{"formula": "amorphous InGaZnO4 of low density (4.75 g/cm³)", "case": "O atom (neighbours Ga at 1.82 Å (which has 3 O), Zn at 1.94 Å (4 O), In at 2.07 Å (5 O); 2.84 Å from the defect) at an O vacancy (charge 0; the missing O was bonded to 2 In and 1 Ga; nearest metals In at 1.7 Å, Ga at 1.7 Å, In at 1.8 Å, Zn at 3.4 Å and In at 3.8 Å), 1 eV broadening, energy scale calibrated to ZnO's measured peak", "xc": "LAK with a full core hole on r2SCAN geometries", "remark": "such values missed their lab check; a learned potential made the glass", "oxygen K-edge XAS onset (0.25 Mb cross-section threshold) [eV]": 531.36, "O K-edge XAS centroid (528–548 eV) [eV]": 538.95, "energy of the 1st of 3 peaks in the oxygen K-edge X-ray absorption spectrum [eV]": 535.1, "O K-edge NEXAFS peak energy (2nd peak out of 3) [eV]": 536.9, "E_peak (O K-edge absorption, peak 3 of 3) [eV]": 546.1}